formula & system & theory & remark & result \\
\hline
Si(100)(2×1)-Cl, one Cl atop each dimer atom & etch step (*Si)2(*SiCl)SnCl + Cl(g) → Sn-Cl-Si, with the radical bridging the two atoms whose bond has parted (Cl• breaking the Sn-Si back bond, from the Sn side; Sn in place of the reacting Si atom), 1.18 nm² slab cell & RPBE//r2SCAN+rVV10 & r2SCAN+rVV10 missed its lab check on barriers; a barrierless path may exist; its electronic state is in doubt; other bonds change too; semilocal DFT tends to lower or remove radicals' barriers; the saddle may be that of another motion & forward activation barrier starting from the adsorbed reactant 0.32 eV; E$_a$,rev (from an intermediate) 1.02 eV; overall barrier (largest rise from any state to a later one) 0.32 eV \\
α-cristobalite SiO$_2$(101) with a single-silanol surface concentration of 4.9 × 10¹⁴ cm⁻² & reaction O-H* + ZnMe2 → O-ZnMe* + CH4 (first ligand exchange), A$_{cell}$ = 1.63 nm² & HSE06-D3(BJ)//r2SCAN+rVV10 & r2SCAN+rVV10 missed its lab check on barriers & E(TS) − E(adsorbed reactants) 0.65 eV; E$_{TS}$ relative to the separated reactants 0.11 eV; transition-state energy relative to the adsorbed products 1.53 eV; effective activation barrier E$_{eff}$ (maximum height of any state above any preceding state, desorption included) 0.65 eV \\